First-principles data

Formula, Space group, Case, Theory, Remark, Work-function shift Δφ with respect to the clean surface [eV]
Cu, Fm3̄m, "adsorbed I* on the (111) facet, unreconstructed, with the B step (close-packed, with a triangular microfacet), on the vicinal (332) surface with terraces 11.7 Å wide, one I per 7.6 Å of step, with I at the step, in an hcp hollow, bonded to 1 Cu of the step's edge and 2 Cu of the terrace", PBEsol, converged only to about 0.04 eV, -0.13
Ru, P6₃/mmc, "Mn solute atom at the (0001) surface, unreconstructed, with the A step (close-packed, with a square microfacet), on the vicinal (01-19) surface with terraces 10.5 Å wide on average, between A and B steps in turn, one Mn per 8.1 Å of step, with Mn as an adatom on the terrace, in an hcp hollow", PBEsol, converged only to about 0.04 eV, -0.25